Simulation summary

A free-standing (0001) nanofilm (thickness 5.1 nm) of Ti (P63/mmc) (22-layer slab) was studied in r²SCAN (remark: this method missed its lab check on elements' work functions; magnetic here, unlike the bulk, perhaps spuriously), where its work function Φ equals 3.99 eV.

Interstitial P in Ni2Si (Pnma) (most stable site, P takes a site of Si and pushes that atom out, P next to 9 Ni, host Ni/Si displaced off the lattice sites) was studied in r²SCAN, where its shortest phosphorus-nickel distance equals 2.03 Å, its distance from P to the nearest ideal Si lattice site (vacant) equals 0.54 Å and its d(P–nearest vacant Ni site) equals 2.9 Å.

the intermediate in the aqueous cleavage of the Si-Br bond of Si(SiH3)3-Br (a cluster model of silicon after a halogen's etch) by water (1 further explicit water, in pure water, associative path; at this point: adduct) was studied in ωB97M-V/SMD//B3LYP-D4, where its WBI of the Si–Br bond to the leaving group equals 0.40, its IAO atomic charge at the Si centre equals 0.28 e, its charge of the departing Br atom in the intrinsic atomic orbital basis equals -0.60 e and its bond order (Wiberg) of the new Si–O linkage equals 0.36.

Within RPBE//rev-vdW-DF2, the reaction Al(N(CH3)2)3Cl* → Al(N(CH3)2)3* + Cl* on Al/Cu-terminated η2-CuAl(001) (axes b < c < a) is found to have a reaction barrier measured from the adsorbed reactant of 0.80 eV.